Crystal; Symmetry; Case; experiment; Theory; Result
Ce1 Rh4 Y1; F-43m, no. 216; compare: mixture; -; PBEsol against the same mixture relaxed again; formation energy with respect to competing phases (PBEsol) 14 meV per atom
C2 Ga1 Ti4; Cmcm, no. 63; -; -; r²SCAN; atomic volume 13.0 Å3/atom
Fe1 Ir3; Pm-3m, no. 221; -; -; r²SCAN; "maximum local magnetic moment 3.21 Bohr magnetons; net magnetization 0.00 T; magnitude of the spin polarization at the Fermi level 0.00 %; E(lowest non-FM order) − E(FM) -53 meV per magnetic atom"
As1 Br3 Ca3; Pm-3m, no. 221; -; -; AFQMC on cohesion (with the RPA's size correction); "E_coh (AFQMC) 3.843 eV/atom; relative correlation contribution to the cohesive energy 27 %"
LiSiB; P63mc; -; -; HSE06; theoretical band gap 1.31 eV
β-MoGe2; -; -; MoGe2 (phase not stated): band gap = 0 eV (metallic, no gap); PBEsol+DMFT at 600 K with a fixed double counting, paramagnetic; "band gap of the paramagnetic state from DMFT 0.0 eV; DMFT mass enhancement 1.08; electronic specific heat coefficient γ per formula unit from dynamical mean-field theory 1.3 mJ/(mol K²); equal-time local moment from DMFT 1.716 Bohr magnetons; long-time μ_loc (DMFT) 0.09 Bohr magnetons"
YNiBC; P4/nmm; -; -; PBEsol; total magnetic moment per atom 0.00 μB/atom
Co1 Nb2 O6; P4_2/mnm, no. 136; -; -; r²SCAN; formation enthalpy -2.52 eV/atom